Relaxed structures from a DFT study of SiHMe3 adsorbed on fluorinated rutile TiO2(110), with 5.2 terminal F and 5.2 bridging F per nm²

They can include metastable forms and reference structures, such as a clean host or a free molecule. Learned potentials proposed many of the starting structures, and made any amorphous part.

A slab (C3F12H22O72SiTi36), relaxed in r2SCAN+rVV10 with the first 54 atoms held:
146
Lattice="10.9719 0 0 3.3121 10.4601 0 0 0 32" pbc="T T F"
H 0.694 0.504 5
H 3.074 2.247 5
H 5.455 3.991 5
H 7.835 5.734 5
H 10.216 7.477 5
H 12.597 9.221 5
H 6.2 1.511 5.433
O 2.484 1.582 5.391
O 4.865 3.325 5.391
H 8.581 3.255 5.433
H 10.962 4.998 5.433
O 7.245 5.068 5.391
H 2.371 6.741 5.433
O 9.626 6.812 5.391
H 4.751 8.485 5.433
O 12.007 8.555 5.391
H 7.132 10.228 5.433
O 3.415 10.299 5.391
O 6.676 0.872 6.001
O 9.057 2.615 6.001
O 11.438 4.358 6.001
O 2.846 6.102 6.001
O 5.227 7.845 6.001
O 7.608 9.588 6.001
Ti 0 0 7.27
Ti 5.486 0 7.27
O 9.032 0.152 7.27
O 4.321 1.591 7.27
Ti 2.381 1.743 7.27
Ti 7.867 1.743 7.27
O 11.413 1.895 7.27
O 6.701 3.335 7.27
Ti 4.761 3.487 7.27
Ti 10.247 3.487 7.27
O 2.821 3.639 7.27
O 9.082 5.078 7.27
Ti 1.656 5.23 7.27
Ti 7.142 5.23 7.27
O 5.202 5.382 7.27
O 11.463 6.821 7.27
Ti 4.037 6.973 7.27
Ti 9.523 6.973 7.27
O 7.583 7.125 7.27
O 2.871 8.565 7.27
Ti 6.417 8.717 7.27
Ti 11.903 8.717 7.27
O 9.963 8.869 7.27
O 5.252 10.308 7.27
O 6.676 0.872 8.538
O 9.057 2.615 8.538
O 11.438 4.358 8.538
O 2.846 6.102 8.538
O 5.227 7.845 8.538
O 7.608 9.588 8.538
O 2.404 1.735 9.28
O 4.784 3.479 9.28
O 7.165 5.222 9.28
O 9.547 6.966 9.28
O 11.927 8.709 9.28
O 3.336 10.452 9.28
O 8.619 0.723 10.531
Ti 6.677 0.854 10.498
O 4.76 0.998 10.542
O 10.999 2.466 10.531
Ti 9.058 2.597 10.499
O 7.141 2.742 10.541
O 2.408 4.21 10.532
Ti 11.439 4.34 10.498
O 9.521 4.485 10.541
O 4.789 5.953 10.531
Ti 2.848 6.084 10.499
O 11.902 6.228 10.542
O 7.17 7.696 10.531
Ti 5.228 7.828 10.501
O 3.311 7.972 10.542
O 9.551 9.44 10.532
Ti 7.609 9.57 10.499
O 5.691 9.715 10.541
Ti 1.159 0.826 10.57
Ti 3.539 2.57 10.574
Ti 5.919 4.313 10.572
Ti 8.299 6.055 10.574
Ti 10.679 7.798 10.573
Ti 13.06 9.542 10.572
O 2.397 1.733 11.821
O 4.778 3.477 11.821
O 7.158 5.221 11.822
O 9.539 6.963 11.821
O 11.921 8.707 11.821
O 3.33 10.449 11.823
O 6.695 0.859 12.519
O 9.073 2.601 12.521
O 11.452 4.343 12.519
O 2.864 6.089 12.519
O 5.243 7.831 12.522
O 7.623 9.574 12.519
Ti 7.933 1.661 13.713
Ti 10.313 3.404 13.713
Ti 1.723 5.147 13.709
Ti 4.103 6.889 13.716
Ti 6.484 8.633 13.716
Ti 8.864 10.377 13.709
O 9.031 0.166 13.771
O 4.357 1.551 13.803
O 11.41 1.909 13.771
O 6.738 3.295 13.805
O 2.82 3.652 13.769
O 9.118 5.038 13.805
O 5.2 5.395 13.773
O 11.5 6.782 13.804
O 7.582 7.139 13.773
O 2.908 8.524 13.811
O 9.962 8.882 13.768
O 5.29 10.268 13.811
Ti 2.438 1.674 13.901
Ti 4.818 3.416 13.903
Ti 7.199 5.16 13.903
Ti 9.58 6.903 13.903
Ti 11.959 8.647 13.901
Ti 3.369 10.39 13.895
F 6.697 0.852 15.017
F 9.078 2.596 15.02
F 11.458 4.34 15.018
F 2.865 6.073 15.014
F 5.251 7.82 15.017
F 7.639 9.569 15.013
F 10.955 0.035 15.651
F 2.362 1.785 15.652
F 4.747 3.517 15.654
F 7.126 5.263 15.654
F 9.509 7.004 15.654
F 11.88 8.756 15.652
H 3.097 8.108 16.87
H 5.638 9.956 16.862
H 4.104 6.785 17.492
H 6.587 8.589 17.48
C 3.489 7.642 17.778
C 5.965 9.44 17.768
H 10.712 0.391 18.275
H 2.635 7.266 18.345
H 6.591 10.137 18.33
Si 4.475 8.893 18.761
C 3.408 10.366 19.186
H 0.652 0.646 19.766
H 13.508 10.071 19.772
H 4.949 8.246 20.019

A slab (C3F12H22O72SiTi36), relaxed in r2SCAN+rVV10 with the first 54 atoms held:
146
Lattice="10.9719 0 0 3.3121 10.4601 0 0 0 32" pbc="T T F"
H 0.694 0.504 5
H 3.074 2.247 5
H 5.455 3.991 5
H 7.835 5.734 5
H 10.216 7.477 5
H 12.597 9.221 5
H 6.2 1.511 5.433
O 2.484 1.582 5.391
O 4.865 3.325 5.391
H 8.581 3.255 5.433
H 10.962 4.998 5.433
O 7.245 5.068 5.391
H 2.371 6.741 5.433
O 9.626 6.812 5.391
H 4.751 8.485 5.433
O 12.007 8.555 5.391
H 7.132 10.228 5.433
O 3.415 10.299 5.391
O 6.676 0.872 6.001
O 9.057 2.615 6.001
O 11.438 4.358 6.001
O 2.846 6.102 6.001
O 5.227 7.845 6.001
O 7.608 9.588 6.001
Ti 0 0 7.27
Ti 5.486 0 7.27
O 9.032 0.152 7.27
O 4.321 1.591 7.27
Ti 2.381 1.743 7.27
Ti 7.867 1.743 7.27
O 11.413 1.895 7.27
O 6.701 3.335 7.27
Ti 4.761 3.487 7.27
Ti 10.247 3.487 7.27
O 2.821 3.639 7.27
O 9.082 5.078 7.27
Ti 1.656 5.23 7.27
Ti 7.142 5.23 7.27
O 5.202 5.382 7.27
O 11.463 6.821 7.27
Ti 4.037 6.973 7.27
Ti 9.523 6.973 7.27
O 7.583 7.125 7.27
O 2.871 8.565 7.27
Ti 6.417 8.717 7.27
Ti 11.903 8.717 7.27
O 9.963 8.869 7.27
O 5.252 10.308 7.27
O 6.676 0.872 8.538
O 9.057 2.615 8.538
O 11.438 4.358 8.538
O 2.846 6.102 8.538
O 5.227 7.845 8.538
O 7.608 9.588 8.538
O 2.404 1.736 9.28
O 4.783 3.48 9.28
O 7.165 5.223 9.28
O 9.546 6.967 9.28
O 11.926 8.71 9.281
O 3.335 10.454 9.281
O 8.619 0.724 10.531
Ti 6.678 0.857 10.498
O 4.759 0.999 10.542
O 10.999 2.467 10.532
Ti 9.059 2.599 10.5
O 7.141 2.743 10.539
O 2.408 4.211 10.532
Ti 11.441 4.341 10.498
O 9.521 4.486 10.541
O 4.789 5.954 10.534
Ti 2.847 6.088 10.498
O 11.901 6.229 10.54
O 7.169 7.697 10.53
Ti 5.231 7.829 10.501
O 3.311 7.973 10.541
O 9.55 9.441 10.534
Ti 7.609 9.572 10.502
O 5.691 9.716 10.54
Ti 1.157 0.826 10.573
Ti 3.54 2.572 10.569
Ti 5.921 4.316 10.573
Ti 8.302 6.057 10.574
Ti 10.682 7.802 10.57
Ti 13.063 9.545 10.576
O 2.397 1.734 11.823
O 4.78 3.474 11.82
O 7.159 5.221 11.821
O 9.538 6.964 11.821
O 11.922 8.706 11.822
O 3.329 10.45 11.823
O 6.694 0.865 12.517
O 9.07 2.604 12.52
O 11.452 4.348 12.52
O 2.858 6.092 12.517
O 5.246 7.84 12.523
O 7.615 9.574 12.522
Ti 7.932 1.662 13.716
Ti 10.313 3.406 13.708
Ti 1.724 5.147 13.713
Ti 4.102 6.894 13.703
Ti 6.483 8.634 13.734
Ti 8.865 10.378 13.701
O 9.027 0.167 13.77
O 4.354 1.551 13.808
O 11.407 1.91 13.764
O 6.737 3.297 13.807
O 2.822 3.659 13.76
O 9.117 5.041 13.806
O 5.199 5.395 13.766
O 11.498 6.784 13.806
O 7.578 7.14 13.775
O 2.909 8.529 13.81
O 9.965 8.885 13.763
O 5.288 10.272 13.824
Ti 2.437 1.674 13.891
Ti 4.819 3.42 13.898
Ti 7.197 5.162 13.903
Ti 9.581 6.905 13.899
Ti 11.96 8.648 13.901
Ti 3.367 10.395 13.912
F 6.696 0.853 15.016
F 9.078 2.599 15.019
F 11.459 4.338 15.018
F 2.867 6.084 15.016
F 5.244 7.804 15.017
F 7.655 9.56 15.013
F 2.348 1.829 15.642
F 10.93 0.056 15.66
F 4.741 3.521 15.651
F 7.125 5.263 15.655
F 9.504 7.016 15.651
F 11.885 8.751 15.653
H 5.689 9.678 16.784
H 4.495 1.337 17.135
H 8.606 10.255 17.493
C 4.551 0.513 17.85
H 1.545 1.787 18.143
Si 6.195 10.162 18.102
C 1.644 0.916 18.793
H 4.922 0.924 18.793
H 7.064 7.944 18.803
H 0.658 0.457 18.889
C 6.371 8.676 19.223
H 5.411 8.177 19.374
H 1.949 1.265 19.783
H 6.751 8.969 20.205

A slab (C3F12H22O72SiTi36), relaxed in r2SCAN+rVV10 with the first 54 atoms held:
146
Lattice="10.9719 0 0 3.3121 10.4601 0 0 0 32" pbc="T T F"
H 0.694 0.504 5
H 3.074 2.247 5
H 5.455 3.991 5
H 7.835 5.734 5
H 10.216 7.477 5
H 12.597 9.221 5
H 6.2 1.511 5.433
O 2.484 1.582 5.391
O 4.865 3.325 5.391
H 8.581 3.255 5.433
H 10.962 4.998 5.433
O 7.245 5.068 5.391
H 2.371 6.741 5.433
O 9.626 6.812 5.391
H 4.751 8.485 5.433
O 12.007 8.555 5.391
H 7.132 10.228 5.433
O 3.415 10.299 5.391
O 6.676 0.872 6.001
O 9.057 2.615 6.001
O 11.438 4.358 6.001
O 2.846 6.102 6.001
O 5.227 7.845 6.001
O 7.608 9.588 6.001
Ti 0 0 7.27
Ti 5.486 0 7.27
O 9.032 0.152 7.27
O 4.321 1.591 7.27
Ti 2.381 1.743 7.27
Ti 7.867 1.743 7.27
O 11.413 1.895 7.27
O 6.701 3.335 7.27
Ti 4.761 3.487 7.27
Ti 10.247 3.487 7.27
O 2.821 3.639 7.27
O 9.082 5.078 7.27
Ti 1.656 5.23 7.27
Ti 7.142 5.23 7.27
O 5.202 5.382 7.27
O 11.463 6.821 7.27
Ti 4.037 6.973 7.27
Ti 9.523 6.973 7.27
O 7.583 7.125 7.27
O 2.871 8.565 7.27
Ti 6.417 8.717 7.27
Ti 11.903 8.717 7.27
O 9.963 8.869 7.27
O 5.252 10.308 7.27
O 6.676 0.872 8.538
O 9.057 2.615 8.538
O 11.438 4.358 8.538
O 2.846 6.102 8.538
O 5.227 7.845 8.538
O 7.608 9.588 8.538
O 2.404 1.736 9.281
O 4.784 3.479 9.281
O 7.166 5.224 9.28
O 9.546 6.965 9.281
O 11.927 8.71 9.28
O 3.336 10.453 9.281
O 8.619 0.723 10.535
Ti 6.676 0.853 10.501
O 4.76 0.999 10.541
O 11 2.466 10.533
Ti 9.058 2.597 10.498
O 7.14 2.741 10.543
O 2.409 4.21 10.532
Ti 11.439 4.34 10.499
O 9.522 4.486 10.541
O 4.789 5.953 10.532
Ti 2.847 6.084 10.499
O 11.902 6.229 10.542
O 7.17 7.697 10.536
Ti 5.227 7.827 10.497
O 3.31 7.972 10.54
O 9.551 9.44 10.53
Ti 7.61 9.571 10.501
O 5.692 9.716 10.544
Ti 1.16 0.826 10.575
Ti 3.54 2.57 10.571
Ti 5.919 4.312 10.579
Ti 8.3 6.056 10.566
Ti 10.683 7.8 10.576
Ti 13.062 9.543 10.571
O 2.398 1.734 11.824
O 4.778 3.476 11.824
O 7.16 5.217 11.82
O 9.54 6.965 11.822
O 11.919 8.707 11.822
O 3.331 10.448 11.822
O 6.684 0.856 12.525
O 9.073 2.606 12.518
O 11.454 4.347 12.52
O 2.862 6.091 12.521
O 5.236 7.832 12.516
O 7.632 9.586 12.523
Ti 7.933 1.662 13.703
Ti 10.316 3.402 13.713
Ti 1.722 5.149 13.709
Ti 4.104 6.891 13.717
Ti 6.485 8.633 13.694
Ti 8.866 10.38 13.737
O 9.033 0.166 13.768
O 4.355 1.554 13.831
O 11.404 1.908 13.763
O 6.735 3.295 13.809
O 2.82 3.656 13.767
O 9.119 5.04 13.804
O 5.202 5.401 13.767
O 11.498 6.784 13.806
O 7.579 7.137 13.76
O 2.907 8.527 13.808
O 9.962 8.886 13.78
O 5.292 10.272 13.809
Ti 2.438 1.676 13.904
Ti 4.817 3.421 13.911
Ti 7.201 5.161 13.899
Ti 9.58 6.903 13.896
Ti 11.961 8.65 13.904
Ti 3.37 10.389 13.901
F 6.724 0.849 15.02
F 9.076 2.597 15.017
F 11.458 4.34 15.019
F 2.866 6.084 15.02
F 5.251 7.829 15.014
F 7.63 9.535 15.014
F 10.96 0.035 15.654
F 2.312 1.811 15.65
F 4.736 3.566 15.657
F 7.128 5.269 15.651
F 9.498 7.007 15.65
F 11.89 8.749 15.657
H 4.679 1.093 16.687
H 6.483 8.879 17.306
H 9.506 9.025 17.316
H 5.49 10.304 17.634
Si 4.592 0.35 17.977
C 6.366 9.742 17.963
C 9.439 9.752 18.13
H 10.348 10.357 18.108
H 6.158 9.358 18.965
H 9.436 9.189 19.067
H 3.612 2.245 19.235
C 4.498 1.616 19.347
H 5.372 2.271 19.343
H 4.445 1.134 20.326

A slab (C3F12H22O72SiTi36), relaxed in r2SCAN+rVV10 with the first 54 atoms held:
146
Lattice="10.9719 0 0 3.3121 10.4601 0 0 0 32" pbc="T T F"
H 0.694 0.504 5
H 3.074 2.247 5
H 5.455 3.991 5
H 7.835 5.734 5
H 10.216 7.477 5
H 12.597 9.221 5
H 6.2 1.511 5.433
O 2.484 1.582 5.391
O 4.865 3.325 5.391
H 8.581 3.255 5.433
H 10.962 4.998 5.433
O 7.245 5.068 5.391
H 2.371 6.741 5.433
O 9.626 6.812 5.391
H 4.751 8.485 5.433
O 12.007 8.555 5.391
H 7.132 10.228 5.433
O 3.415 10.299 5.391
O 6.676 0.872 6.001
O 9.057 2.615 6.001
O 11.438 4.358 6.001
O 2.846 6.102 6.001
O 5.227 7.845 6.001
O 7.608 9.588 6.001
Ti 0 0 7.27
Ti 5.486 0 7.27
O 9.032 0.152 7.27
O 4.321 1.591 7.27
Ti 2.381 1.743 7.27
Ti 7.867 1.743 7.27
O 11.413 1.895 7.27
O 6.701 3.335 7.27
Ti 4.761 3.487 7.27
Ti 10.247 3.487 7.27
O 2.821 3.639 7.27
O 9.082 5.078 7.27
Ti 1.656 5.23 7.27
Ti 7.142 5.23 7.27
O 5.202 5.382 7.27
O 11.463 6.821 7.27
Ti 4.037 6.973 7.27
Ti 9.523 6.973 7.27
O 7.583 7.125 7.27
O 2.871 8.565 7.27
Ti 6.417 8.717 7.27
Ti 11.903 8.717 7.27
O 9.963 8.869 7.27
O 5.252 10.308 7.27
O 6.676 0.872 8.538
O 9.057 2.615 8.538
O 11.438 4.358 8.538
O 2.846 6.102 8.538
O 5.227 7.845 8.538
O 7.608 9.588 8.538
O 2.404 1.736 9.281
O 4.785 3.48 9.28
O 7.165 5.222 9.28
O 9.547 6.967 9.279
O 11.926 8.71 9.28
O 3.336 10.454 9.28
O 8.62 0.724 10.531
Ti 6.679 0.856 10.496
O 4.76 0.998 10.543
O 11 2.467 10.532
Ti 9.059 2.598 10.499
O 7.141 2.743 10.539
O 2.409 4.21 10.532
Ti 11.44 4.342 10.498
O 9.522 4.486 10.541
O 4.789 5.954 10.534
Ti 2.848 6.085 10.497
O 11.902 6.229 10.54
O 7.17 7.697 10.53
Ti 5.23 7.829 10.501
O 3.312 7.973 10.542
O 9.55 9.441 10.534
Ti 7.608 9.571 10.5
O 5.691 9.716 10.54
Ti 1.157 0.827 10.571
Ti 3.538 2.568 10.578
Ti 5.919 4.313 10.569
Ti 8.299 6.055 10.577
Ti 10.681 7.801 10.566
Ti 13.063 9.543 10.578
O 2.397 1.734 11.825
O 4.78 3.474 11.821
O 7.16 5.221 11.822
O 9.538 6.964 11.82
O 11.923 8.705 11.821
O 3.33 10.45 11.823
O 6.696 0.866 12.516
O 9.072 2.604 12.521
O 11.454 4.346 12.52
O 2.859 6.091 12.518
O 5.248 7.839 12.524
O 7.613 9.573 12.521
Ti 7.934 1.661 13.717
Ti 10.314 3.406 13.709
Ti 1.725 5.146 13.714
Ti 4.102 6.893 13.703
Ti 6.482 8.634 13.735
Ti 8.865 10.379 13.694
O 9.027 0.167 13.767
O 4.355 1.55 13.808
O 11.41 1.91 13.768
O 6.739 3.297 13.808
O 2.823 3.659 13.764
O 9.118 5.041 13.805
O 5.2 5.393 13.768
O 11.499 6.783 13.804
O 7.579 7.14 13.776
O 2.911 8.528 13.808
O 9.966 8.884 13.759
O 5.29 10.272 13.829
Ti 2.438 1.675 13.906
Ti 4.821 3.418 13.9
Ti 7.198 5.162 13.905
Ti 9.583 6.905 13.893
Ti 11.96 8.647 13.9
Ti 3.369 10.394 13.909
F 6.696 0.851 15.013
F 9.079 2.598 15.02
F 11.46 4.34 15.019
F 2.868 6.085 15.017
F 5.245 7.802 15.02
F 7.662 9.557 15.012
F 9.509 7.015 15.648
F 10.922 0.053 15.656
F 2.353 1.833 15.653
F 4.744 3.516 15.654
F 7.127 5.264 15.657
F 11.885 8.75 15.652
H 5.662 9.82 16.727
H 8.699 10.42 17.283
H 7.608 7.606 17.358
H 4.346 1.361 17.568
C 4.608 0.366 17.932
Si 6.427 9.699 18.002
H 6.101 7.241 18.197
C 6.959 7.916 18.18
H 5.046 0.481 18.926
H 7.517 7.763 19.108
H 1.658 0.79 19.27
H 4.396 9.59 19.426
C 5.291 10.214 19.393
H 5.792 10.132 20.361

A slab (C3F12H22O72SiTi36), relaxed in r2SCAN+rVV10 with the first 54 atoms held:
146
Lattice="10.9719 0 0 3.3121 10.4601 0 0 0 32" pbc="T T F"
H 0.694 0.504 5
H 3.074 2.247 5
H 5.455 3.991 5
H 7.835 5.734 5
H 10.216 7.477 5
H 12.597 9.221 5
H 6.2 1.511 5.433
O 2.484 1.582 5.391
O 4.865 3.325 5.391
H 8.581 3.255 5.433
H 10.962 4.998 5.433
O 7.245 5.068 5.391
H 2.371 6.741 5.433
O 9.626 6.812 5.391
H 4.751 8.485 5.433
O 12.007 8.555 5.391
H 7.132 10.228 5.433
O 3.415 10.299 5.391
O 6.676 0.872 6.001
O 9.057 2.615 6.001
O 11.438 4.358 6.001
O 2.846 6.102 6.001
O 5.227 7.845 6.001
O 7.608 9.588 6.001
Ti 0 0 7.27
Ti 5.486 0 7.27
O 9.032 0.152 7.27
O 4.321 1.591 7.27
Ti 2.381 1.743 7.27
Ti 7.867 1.743 7.27
O 11.413 1.895 7.27
O 6.701 3.335 7.27
Ti 4.761 3.487 7.27
Ti 10.247 3.487 7.27
O 2.821 3.639 7.27
O 9.082 5.078 7.27
Ti 1.656 5.23 7.27
Ti 7.142 5.23 7.27
O 5.202 5.382 7.27
O 11.463 6.821 7.27
Ti 4.037 6.973 7.27
Ti 9.523 6.973 7.27
O 7.583 7.125 7.27
O 2.871 8.565 7.27
Ti 6.417 8.717 7.27
Ti 11.903 8.717 7.27
O 9.963 8.869 7.27
O 5.252 10.308 7.27
O 6.676 0.872 8.538
O 9.057 2.615 8.538
O 11.438 4.358 8.538
O 2.846 6.102 8.538
O 5.227 7.845 8.538
O 7.608 9.588 8.538
O 2.4 1.733 9.323
O 4.782 3.477 9.323
O 7.153 5.213 9.309
O 9.537 6.958 9.297
O 11.929 8.71 9.296
O 3.342 10.457 9.308
Ti 10.733 7.837 10.407
O 8.626 0.716 10.537
Ti 6.693 0.861 10.479
Ti 3.59 2.606 10.532
Ti 9.071 2.605 10.48
O 2.41 4.211 10.548
Ti 11.449 4.349 10.479
Ti 8.258 6.024 10.53
Ti 2.859 6.095 10.478
O 11.893 6.244 10.548
O 7.178 7.69 10.537
Ti 5.241 7.835 10.48
O 9.562 9.428 10.534
Ti 7.622 9.575 10.479
Ti 13.207 9.649 10.53
O 4.761 1.001 10.561
O 11.005 2.465 10.551
O 7.139 2.747 10.564
O 9.517 4.496 10.551
O 4.792 5.951 10.551
O 3.306 7.982 10.55
O 5.691 9.721 10.564
Ti 1.254 0.895 10.669
Ti 5.926 4.317 10.669
O 9.544 6.977 11.835
O 11.908 8.704 11.833
O 2.398 1.74 11.865
O 4.773 3.48 11.864
O 7.167 5.231 11.856
O 3.317 10.447 11.855
O 6.704 0.852 12.531
O 9.076 2.603 12.539
O 11.448 4.35 12.532
O 2.862 6.098 12.531
O 5.248 7.831 12.538
O 7.629 9.563 12.532
Ti 9.536 6.963 13.622
Ti 11.926 8.71 13.62
Ti 7.869 1.754 13.731
Ti 10.278 3.455 13.732
Ti 1.678 5.211 13.711
Ti 4.07 6.942 13.73
Ti 6.417 8.727 13.732
Ti 8.81 10.457 13.711
O 4.359 1.553 13.828
O 11.401 1.903 13.846
O 6.746 3.302 13.834
O 2.819 3.656 13.833
O 5.212 5.405 13.846
O 5.279 10.265 13.839
O 9.016 0.136 13.872
O 9.137 5.075 13.867
O 11.487 6.799 13.851
O 7.615 7.145 13.883
O 2.874 8.523 13.864
O 9.974 8.871 13.857
Ti 2.399 1.735 13.958
Ti 4.778 3.475 13.957
Ti 7.182 5.234 13.994
Ti 3.308 10.434 13.996
F 6.686 0.853 15.06
F 9.072 2.606 15.06
F 11.462 4.358 15.061
F 2.852 6.089 15.06
F 5.237 7.839 15.058
F 7.635 9.583 15.062
F 2.401 1.729 15.721
F 4.782 3.476 15.721
F 7.185 5.197 15.757
F 3.317 10.432 15.76
F 9.702 7.1 15.929
F 11.784 8.584 15.902
Si 10.749 7.851 16.926
H 12.166 5.881 17.142
H 7.163 7.781 17.074
H 9.279 9.782 17.159
H 5.848 6.784 17.706
C 11.674 6.566 17.834
C 9.867 9.162 17.838
C 6.753 7.325 17.972
H 7.473 6.62 18.384
H 10.584 9.806 18.351
H 11.002 5.984 18.468
H 12.439 7.017 18.469
H 9.19 8.736 18.58
H 6.523 8.097 18.703

A slab (C3F12H22O72SiTi36, net moment 2 μB), relaxed in r2SCAN+rVV10 with the first 54 atoms held:
146
Lattice="10.9719 0 0 3.3121 10.4601 0 0 0 32" pbc="T T F"
H 0.694 0.504 5
H 3.074 2.247 5
H 5.455 3.991 5
H 7.835 5.734 5
H 10.216 7.477 5
H 12.597 9.221 5
H 6.2 1.511 5.433
O 2.484 1.582 5.391
O 4.865 3.325 5.391
H 8.581 3.255 5.433
H 10.962 4.998 5.433
O 7.245 5.068 5.391
H 2.371 6.741 5.433
O 9.626 6.812 5.391
H 4.751 8.485 5.433
O 12.007 8.555 5.391
H 7.132 10.228 5.433
O 3.415 10.299 5.391
O 6.676 0.872 6.001
O 9.057 2.615 6.001
O 11.438 4.358 6.001
O 2.846 6.102 6.001
O 5.227 7.845 6.001
O 7.608 9.588 6.001
Ti 0 0 7.27
Ti 5.486 0 7.27
O 9.032 0.152 7.27
O 4.321 1.591 7.27
Ti 2.381 1.743 7.27
Ti 7.867 1.743 7.27
O 11.413 1.895 7.27
O 6.701 3.335 7.27
Ti 4.761 3.487 7.27
Ti 10.247 3.487 7.27
O 2.821 3.639 7.27
O 9.082 5.078 7.27
Ti 1.656 5.23 7.27
Ti 7.142 5.23 7.27
O 5.202 5.382 7.27
O 11.463 6.821 7.27
Ti 4.037 6.973 7.27
Ti 9.523 6.973 7.27
O 7.583 7.125 7.27
O 2.871 8.565 7.27
Ti 6.417 8.717 7.27
Ti 11.903 8.717 7.27
O 9.963 8.869 7.27
O 5.252 10.308 7.27
O 6.676 0.872 8.538
O 9.057 2.615 8.538
O 11.438 4.358 8.538
O 2.846 6.102 8.538
O 5.227 7.845 8.538
O 7.608 9.588 8.538
O 2.4 1.734 9.324
O 4.781 3.478 9.324
O 7.153 5.214 9.309
O 9.537 6.959 9.297
O 11.928 8.71 9.296
O 3.341 10.457 9.309
Ti 10.732 7.837 10.408
O 8.626 0.716 10.538
Ti 6.692 0.861 10.47
Ti 3.589 2.607 10.533
Ti 9.071 2.605 10.471
O 2.41 4.212 10.549
Ti 11.448 4.349 10.47
Ti 8.258 6.025 10.531
Ti 2.859 6.096 10.469
O 11.893 6.244 10.55
O 7.177 7.69 10.538
Ti 5.241 7.835 10.471
O 9.561 9.429 10.536
Ti 7.622 9.575 10.469
Ti 13.206 9.649 10.531
O 4.761 1.001 10.562
O 11.004 2.466 10.552
O 7.139 2.747 10.565
O 9.517 4.496 10.551
O 4.792 5.952 10.553
O 3.305 7.983 10.551
O 5.691 9.722 10.565
Ti 1.253 0.895 10.669
Ti 5.926 4.317 10.669
O 9.543 6.977 11.836
O 11.908 8.705 11.834
O 2.397 1.74 11.866
O 4.772 3.481 11.865
O 7.167 5.232 11.856
O 3.317 10.448 11.856
O 6.704 0.852 12.531
O 9.076 2.603 12.539
O 11.446 4.35 12.532
O 2.861 6.099 12.532
O 5.247 7.832 12.539
O 7.629 9.563 12.533
Ti 9.535 6.963 13.623
Ti 11.925 8.71 13.621
Ti 7.869 1.755 13.729
Ti 10.277 3.456 13.73
Ti 1.678 5.211 13.707
Ti 4.069 6.943 13.727
Ti 6.416 8.727 13.729
Ti 8.809 10.459 13.707
O 4.358 1.553 13.828
O 11.4 1.904 13.847
O 6.745 3.303 13.834
O 2.818 3.657 13.834
O 5.211 5.406 13.847
O 5.279 10.265 13.839
O 9.015 0.136 13.874
O 9.136 5.075 13.868
O 11.485 6.799 13.85
O 7.614 7.145 13.884
O 2.873 8.523 13.864
O 9.974 8.871 13.857
Ti 2.398 1.735 13.957
Ti 4.778 3.476 13.957
Ti 7.181 5.235 13.994
Ti 3.308 10.435 13.997
F 6.685 0.853 15.058
F 9.071 2.606 15.06
F 11.461 4.359 15.06
F 2.85 6.09 15.059
F 5.236 7.839 15.058
F 7.635 9.584 15.06
F 2.401 1.73 15.721
F 4.781 3.475 15.721
F 7.185 5.197 15.757
F 3.317 10.432 15.761
F 9.698 7.102 15.927
F 11.784 8.579 15.904
Si 10.742 7.853 16.926
H 7.165 7.782 17.067
H 9.275 9.788 17.144
H 12.141 5.872 17.154
H 5.851 6.789 17.708
C 11.656 6.566 17.843
C 9.86 9.172 17.829
C 6.757 7.331 17.968
H 10.577 9.818 18.339
H 7.478 6.628 18.383
H 10.978 5.996 18.48
H 12.425 7.014 18.475
H 9.182 8.751 18.572
H 6.529 8.108 18.696
